According to r2SCAN, monoclinic ordered TiTa0.5Nb0.5Co2Al2 in No. 8 (+3% (001) biaxial strain, out-of-plane dimension fixed) has a nearest-neighbor distance averaged over all atoms of 2.513 Å, a minimum first-shell distance around Ta of 2.644 Å and a largest Ta–ligand distance in the first coordination shell of 3.019 Å.

At the r2SCAN level, triclinic In4Ta2O11 in No. 2 (lattice parameters set to Bi4Ta2O11 values) shows a nearest-neighbor distance averaged over all atoms of 2.001 Å and an average In-site bond length (first coordination sphere) of 2.334 Å.

At the HSE06 level, trigonal bismuth trisulfide in No. 159 (+1.6% (0001) biaxial strain, out-of-plane dimension fixed) shows a nearest-neighbor distance averaged over all atoms of 2.548 Å, a minimum first-shell distance around S of 2.519 Å and a largest S–ligand distance in the first coordination shell of 2.965 Å.

At the r2SCAN level, rhombohedral InAl4NAs4 in No. 160 (lattice parameters set to InAl4NP4 values) shows a nearest-neighbor distance averaged over all atoms of 2.245 Å and an average of the 4 shortest interatomic distances from the As site of 2.383 Å.

At the r2SCAN level, rhombohedral Pt4Au3 in No. 146 (lattice parameters set to Pt4Cu3 values) shows a nearest-neighbor distance averaged over all atoms of 2.658 Å and an average of the 12 shortest interatomic distances from the Au site of 2.702 Å.

According to r2SCAN, Pd3Au3In2 in Pmmm (-1.5% uniaxial strain along [001], other dimensions held) has a nearest-neighbor distance averaged over all atoms of 2.831 Å, a minimum first-shell distance around Pd of 2.806 Å and a largest Pd–ligand distance in the first coordination shell of 2.921 Å.

At the r2SCAN level, rhombohedral CaGeC2O6 in No. 148 (lattice parameters set to CaSnC2O6 values) shows a nearest-neighbor distance averaged over all atoms of 1.524 Å and an average of the 6 shortest interatomic distances from the Ge site of 2.424 Å.

At the r2SCAN level, tetragonal W7Si in No. 139 (lattice parameters set to Ta7Si values) shows a nearest-neighbor distance averaged over all atoms of 2.811 Å and an average of the 8 shortest interatomic distances from the W site of 2.834 Å.

At the r²SCAN+D3(BJ) level, CuSnO2 in C2/m (-4.5% biaxial strain in the (010) plane, other dimensions held) shows a nearest-neighbor distance averaged over all atoms of 1.982 Å, a minimum first-shell distance around O of 1.916 Å and a largest O–ligand distance in the first coordination shell of 1.916 Å.

At the r2SCAN level, monoclinic ZrNi3Ge2Si2 in No. 6 (+3.6% [010]/[100] shear strain) shows a nearest-neighbor distance averaged over all atoms of 2.351 Å, a minimum first-shell distance around Ni of 2.222 Å and a largest Ni–ligand distance in the first coordination shell of 2.951 Å.

At the r2SCAN level, monoclinic WCoRu3 in No. 8 (under uniaxial strain of +1% in the [001] direction, other dimensions fixed) shows a nearest-neighbor distance averaged over all atoms of 2.605 Å, a minimum first-shell distance around W of 2.595 Å and a largest W–ligand distance in the first coordination shell of 2.729 Å.

According to HSE06+D3, monoclinic ordered Sn0.5Si0.5S0.5Se1.5 in No. 11 (lattice parameters set to SnGeSSe3 values) has a nearest-neighbor distance averaged over all atoms of 2.473 Å and an average of the 6 shortest interatomic distances from the Si site of 2.465 Å.

At the HSE06 level, tetragonal KLiCrO4 in No. 82 (+2% (001) biaxial strain, out-of-plane dimension fixed) shows a nearest-neighbor distance averaged over all atoms of 1.856 Å, a minimum first-shell distance around O of 1.632 Å and a largest O–ligand distance in the first coordination shell of 1.632 Å.

At the r²SCAN+D3(BJ) level, monoclinic scandium oxide bromide in No. 12 (lattice parameters set to ScOI values) shows a nearest-neighbor distance averaged over all atoms of 2.352 Å and an average Br-site bond length (first coordination sphere) of 3.565 Å.

At the PBEsol level, tetragonal Ti2Fe3Al in No. 123 (lattice parameters set to V2Fe3Al values) shows a nearest-neighbor distance averaged over all atoms of 2.440 Å and an average of the 8 shortest interatomic distances from the Ti site of 2.453 Å.

According to HSE06, tetragonal Tl2SCl4Br2 in No. 139 (lattice parameters set to Tl2SeCl4Br2 values) has a nearest-neighbor distance averaged over all atoms of 2.632 Å and an average of the 6 shortest interatomic distances from the S site of 2.363 Å.